## (010) Er3Co2Ge3 surface (Cmcm)
RPBE results
remark: on (010), nearest to Ge
barrier to splitting gaseous N2 in RPBE: 0.94 eV
barrier to splitting adsorbed N2 in RPBE: 1.17 eV
transition-state energy for splitting N2 in RPBE: 0.94 eV
energy of N2's fragments side by side in RPBE: -0.78 eV

## Eu3GaO (P21/m), (10-1) surface
RPBE results
remark: on (10−1), with the saddle 0.73 eV below the gas
barrier to splitting gaseous N2 in RPBE: 0.00 eV

## Nd2Rh2Al (Immm), (001) surface
RPBE results
remark: on (001), next to Al, Nd and Rh
barrier to splitting gaseous N2 in RPBE: 2.27 eV
energy of N2's fragments side by side in RPBE: -0.39 eV

## (110) LiPr2Ni2 surface (P4/mbm)
RPBE results
remark: on (110), with the saddle 0.17 eV below the gas
barrier to splitting gaseous N2 in RPBE: 0.00 eV

## (010) V2GaB2 surface (Cmmm)
RPBE results
remark: on (010), next to B, Ga and V
barrier to splitting gaseous N2 in RPBE: 0.77 eV
barrier to splitting adsorbed N2 in RPBE: 0.85 eV
transition-state energy for splitting N2 in RPBE: 0.77 eV
energy of N2's fragments side by side in RPBE: 0.04 eV

## (101) LuCoGa surface (Pnma)
RPBE results
remark: on (101), next to Co and Lu
barrier to splitting gaseous N2 in RPBE: 0.16 eV
barrier to splitting adsorbed N2 in RPBE: 1.18 eV
transition-state energy for splitting N2 in RPBE: 0.16 eV
energy of N2's fragments side by side in RPBE: -0.94 eV

## (10-1) La4GaTe3 surface (P2/c)
RPBE results
remark: on (10−1), nearest to La
barrier to splitting gaseous N2 in RPBE: 0.11 eV

## MoMnP (P-62m), (11-21) surface
RPBE results
remark: on the MoP side of (11−21), next to Mn and Mo
barrier to splitting gaseous N2 in RPBE: 0.57 eV
barrier to splitting adsorbed N2 in RPBE: 0.88 eV
transition-state energy for splitting N2 in RPBE: 0.57 eV

## (100) CaTbTl2 surface (P4/mmm)
RPBE results
remark: on the TbTl side of (100), next to Tb and Tl
barrier to splitting gaseous N2 in RPBE: 0.31 eV

## (122) Mn7Ni2Al7 surface (Pmm2)
RPBE results
remark: on the second side of (122), next to Al, Mn and Ni
barrier to splitting gaseous N2 in RPBE: 1.26 eV
transition-state energy for splitting N2 in RPBE: 1.26 eV
energy of N2's fragments side by side in RPBE: -0.72 eV

## (101) YCoSi surface (Pnma)
RPBE results
remark: on (101), next to Co and Y
barrier to splitting gaseous N2 in RPBE: 0.03 eV

## (010) LaOs2Si surface (Cmcm)
RPBE results
remark: on the La side of (010), next to La
barrier to splitting gaseous N2 in RPBE: 0.19 eV